Computed values

## Si2O3Cl2 (#148)
r2SCAN+D4 results
formation energy: -2.46 eV per atom

## ScSO4Br (#15)
r2SCAN+rVV10 results
formation energy: -2.19 eV per atom

## FeCd2SbO6 (#146)
r2SCAN+U results
formation energy: -1.60 eV per atom

## L12 Co3V
r²SCAN results
formation energy: -0.04 eV per atom

## Lu3Cu4Ge4 (Immm)
r²SCAN results
formation energy: -0.64 eV per atom

## KCuTe (P63/mmc)
r²SCAN results
formation energy: -0.71 eV per atom

## Mn4Mg3CaO12 (#204)
r2SCAN+U results
formation energy: -2.36 eV per atom

## AuSiAs (#9)
r2SCAN+rVV10 results
formation energy: -0.16 eV per atom

## Co2NaS2 (#164)
r²SCAN results
formation energy: -0.62 eV per atom

## GaCuScLi (#216)
r²SCAN results
formation energy: -0.34 eV per atom

## TiSnSe3 (Pnma)
r2SCAN+rVV10 results
formation energy: -0.96 eV per atom

## PdHf6Sb (#225)
r²SCAN results
formation energy: -0.31 eV per atom

## V2C (#164)
r2SCAN+rVV10 results
formation energy: -0.58 eV per atom
experimental value: V2C (phase not stated): formation enthalpy -147.5 kJ/mol (298 K)

## KLu2F7 (P4/mbm)
r2SCAN+rVV10 results
formation energy: -4.13 eV per atom

## RbCuF4 (I4/mcm)
r²SCAN results
formation energy: -2.14 eV per atom

## Cs2FeCl5 (P4/mmm)
r2SCAN+U+rVV10 results
formation energy: -1.74 eV per atom